Cd3Br4Cl2 (space group P-1), (100) plane strained biaxially by -3.6% by rev-vdW-DF2 => average electron effective mass 0.28 m0
ordered AlP0.75As0.25 (space group P-4m2), (001) plane strained biaxially by +0.75% by mBJ (remark: doubtful) => average electron effective mass 0.35 m0
WSnO5 (space group Pm) by GGA-PBE (remark: doubtful) => average electron effective mass 0.59 m0
ordered In0.5Al0.5P (space group Pmn2_1) by GGA-PBEsol (remark: doubtful) => average electron effective mass 0.21 m0
Sn2LaNaO6 (space group I-42m) by GGA-PBE => average electron effective mass 0.30 m0
YScInN3 (space group C2/m), at 4 GPa by GGA-PBEsol => average electron effective mass 0.39 m0
NbTaAgLiO6 (space group R3), -1% uniaxial deformation along [1-100] by GGA-PBE => average electron effective mass 1.18 m0
Ga2Sc5N7 (space group R-3m) by GGA-PBE => average electron effective mass 0.29 m0